Q: What does LDA give for a (111)-oriented L12 TiZn$_3$ surface [Pm-3m] (6.7 Å film)?
A: The density of electronic states g(E) within roughly 0.2 eV on either side of the Fermi level is 0.918 states/eV per atom.

Q: What does LDA give for body-centered tetragonal In?
A: The density of electronic states g(E) within roughly 0.2 eV on either side of the Fermi level is 0.480 states/eV per atom and the avg. Fermi velocity v$_F$ is 14.13 10⁵ m/s.

Task: estimate the revPBE result for Pd [Fm-3m].
Answer: density of electronic states g(E) within roughly 0.2 eV on either side of the Fermi level 2.168 states/eV per atom and avg. Fermi velocity v$_F$ 2.856 10⁵ m/s

Task: estimate the GGA-PBEsol result for a (010)-oriented TiTaSiGe surface [Cm] (7.1 Å film).
Answer: density of electronic states g(E) within roughly 0.2 eV on either side of the Fermi level 0.815 states/eV per atom

Task: estimate the WC result for the (001) surface plane of ZrNi$_4$As$_2$ (zirconium nickel arsenide) [P4$_2$/mnm] (9.3 Å film).
Answer: density of electronic states g(E) within roughly 0.2 eV on either side of the Fermi level 0.824 states/eV per atom

Q: What does GGA-PBEsol give for PtNiSi$_2$ (platinum nickel silicide) [Pmn2$_1$]?
A: The density of electronic states g(E) within roughly 0.2 eV on either side of the Fermi level is 0.291 states/eV per atom.

Task: estimate the GGA-PBEsol result for a (010)-oriented ordered Zr$_{0.5}$Ti$_{0.5}$Si$_2$ surface [Amm2] (3.6 Å film).
Answer: density of electronic states g(E) within roughly 0.2 eV on either side of the Fermi level 0.994 states/eV per atom

Q: What does GGA-PBEsol give for the (11-20) surface plane of Ce$_2$NiSi$_3$ (cerium nickel silicide) [P-6m2] (6.0 Å film)?
A: The density of electronic states g(E) within roughly 0.2 eV on either side of the Fermi level is 1.653 states/eV per atom.

Task: estimate the GGA-PBE result for the (100) surface of Ni6SiSe2 [I4mm] (5.3 Å film).
Answer: density of electronic states g(E) within roughly 0.2 eV on either side of the Fermi level 0.951 states/eV per atom

Task: estimate the GGA-PBE result for a (110)-oriented HfTiGe$_2$Si$_2$ surface [F222] (6.6 Å film).
Answer: density of electronic states g(E) within roughly 0.2 eV on either side of the Fermi level 0.473 states/eV per atom

Q: What does GGA-PBE give for Rh$_3$Si$_2$ (rhodium silicide) [P-3m1]?
A: The density of electronic states g(E) within roughly 0.2 eV on either side of the Fermi level is 0.244 states/eV per atom.

Task: estimate the GGA-PBEsol result for a (110)-oriented rock-salt TaC surface (11.1 Å film).
Answer: density of electronic states g(E) within roughly 0.2 eV on either side of the Fermi level 0.373 states/eV per atom

Task: estimate the GGA-PBE result for the (010) surface plane of Ta$_2$WMo$_2$ intermetallic [Fmmm] (9.1 Å film).
Answer: density of electronic states g(E) within roughly 0.2 eV on either side of the Fermi level 0.704 states/eV per atom

Task: estimate the vdW-DF-C09 result for a nanosheet of ZrSeTe [P3m1] (3 layers).
Answer: density of electronic states g(E) within roughly 0.2 eV on either side of the Fermi level 0.221 states/eV per atom

Task: estimate the GGA-PBE result for the (10-10) surface plane of CoCuSn$_2$ intermetallic [P-3m1] (13.8 Å film).
Answer: density of electronic states g(E) within roughly 0.2 eV on either side of the Fermi level 0.686 states/eV per atom

Q: What does GGA-PBE give for PtPdSi (platinum palladium silicide) [P-62m]?
A: The density of electronic states g(E) within roughly 0.2 eV on either side of the Fermi level is 0.190 states/eV per atom.

Q: What does GGA-PBEsol give for the (110) surface plane of CoRu intermetallic [P4/mmm] (10.8 Å film)?
A: The density of electronic states g(E) within roughly 0.2 eV on either side of the Fermi level is 1.601 states/eV per atom, the DOS spin polarization near E$_F$ is -0.48 % and the maximum local spin moment is 0.873 μ_B.

Q: What does GGA-PBEsol give for the (001) surface of pyrite-type NiS2 [Pa-3] (11.0 Å film)?
A: The density of electronic states g(E) within roughly 0.2 eV on either side of the Fermi level is 0.691 states/eV per atom.

Q: What does r²SCAN give for the (110) surface plane of NiCuAl$_2$ intermetallic [P4/mmm] (8.2 Å film)?
A: The density of electronic states g(E) within roughly 0.2 eV on either side of the Fermi level is 0.351 states/eV per atom.

Q: What does GGA-PBEsol give for a (110) thin film of Au (about 9 Å thick, with Cu for the outermost Au)?
A: The density of electronic states g(E) within roughly 0.2 eV on either side of the Fermi level is 0.329 states/eV per atom.

Task: estimate the GGA-PBE result for Ni2GeSi [Pmc21].
Answer: density of electronic states g(E) within roughly 0.2 eV on either side of the Fermi level 0.280 states/eV per atom

Q: What does GGA-PBEsol give for a (001) film of Ru (about 10 Å thick, with Cu for the outermost Ru)?
A: The density of electronic states g(E) within roughly 0.2 eV on either side of the Fermi level is 1.359 states/eV per atom.

Task: estimate the GGA-PBE result for a (100)-oriented ordered TaAs$_{0.5}$P$_{0.5}$ surface [Imm2] (10.1 Å film).
Answer: density of electronic states g(E) within roughly 0.2 eV on either side of the Fermi level 0.441 states/eV per atom

Task: estimate the GGA-PBEsol result for HfVO$_4$ (hafnium vanadium oxide) [Cmmm].
Answer: density of electronic states g(E) within roughly 0.2 eV on either side of the Fermi level 0.577 states/eV per atom, DOS spin polarization near E$_F$ 99.99 % and maximum local spin moment 0.811 μ_B